Q: What does r2SCAN+rVV10 give for Ca3GeO(110) on TiO2(110) [P42/mnm]?
A: The work of separation is 2.19 J/m^2, the minimum interfacial distance is 1.84 Å and the interface dipole (ID) is -1.38 eV.

Q: What does r2SCAN+rVV10 with HSE06 band edges give for TiN(100)/CaCrO4(100) (remark: this method failed a lab check: a barrier's change between two metals on one substrate)?
A: The electron Schottky barrier is 0.256 eV and the hole Schottky barrier is 3.30 eV.

Task: estimate the r2SCAN+rVV10 result for Mo(110) on Ca-ended CaZrO3(010) (orthorhombic perovskite structure) (remark: this method failed a lab check: a work of adhesion's change between two substrates).
Answer: work of separation 1.38 J/m^2, work of adhesion Wad (at most 2γ_metal) 1.38 J/m^2 and Young's contact angle 126 deg

Task: estimate the r2SCAN+rVV10 result for Fm-3m RbF(100) on I4mm BaSrTi2O6(110) [perovskite (100)].
Answer: work of separation 1.71 J/m^2, minimum interfacial distance 2.07 Å and interface dipole (ID) -2.65 eV